Calculated properties

Task: estimate the WC result for a (1 1 1)-oriented nickel surface (8.1 Å film) (remark: doubtful: it includes the strain energy of another functional's geometry).
Answer: surface energy 2.27 J/m²
When Ni (Fm-3m) is measured, the mean surface energy is 2.3 J/m².

Task: estimate the DFT-r2SCAN result for a (112̄0)-oriented MoRu surface [P6̄m2] (5.5 Å film).
Answer: surface energy 2.81 J/m²

Task: estimate the RPBE result for a (112̄0)-oriented ordered Ga₀.₅Al₀.₅Sb surface [R3m] (6.6 Å film) (remark: doubtful: it includes the strain energy of another functional's geometry).
Answer: surface energy 0.43 J/m²

Task: estimate the PET-MAD-S 1.6 (machine-learned potential) result for a (112̄0)-oriented Mg₃HgSTe₃ surface [P3m1] (6.7 Å film).
Answer: surface energy 0.31 J/m²

Task: estimate the DFT-r2SCAN result for a (1 0 0)-oriented SrSnP surface [P4/nmm] (8.6 Å film).
Answer: surface energy 0.75 J/m²

Task: estimate the PET-OMAD-S+D3(BJ) (machine-learned potential) result for a (101̄1)-oriented titanium dioxide surface [P3₂21] (3.9 Å film).
Answer: surface energy 0.64 J/m²
In experiments on TiO2 (rutile, P42/mnm), the mean surface energy is 2.2 J/m² (surface enthalpy).

Q: What does AM05 give for a (1 1 0)-oriented rock salt barium oxide surface (5.9 Å film)?
A: The surface energy is 1.13 J/m².

Q: What does PET-OMAD-S (machine-learned potential) give for a (0 0 1)-oriented Ta₂NbC₃ surface [Immm] (19.0 Å film)?
A: The surface energy is 3.51 J/m².

Q: What does DFT-PBE give for a (112̄0)-oriented MgCd₂Te₃ surface [P3m1] (4.6 Å film)?
A: The surface energy is 0.20 J/m².

Q: What does DFT-PBEsol give for a (1 0 0)-oriented manganese aluminum boride MAB phase surface (5.7 Å film)?
A: The surface energy is 3.51 J/m².

Q: What does DFT-PBEsol give for the (11-20) surface of Pb2TeS [R-3m] (4.4 Å film)?
A: The surface energy is 0.26 J/m².

Task: estimate the PET-OMAD-S (machine-learned potential) result for the (11-20) surface of TlAlPAs [P3m1] (10.3 Å film).
Answer: surface energy 0.44 J/m²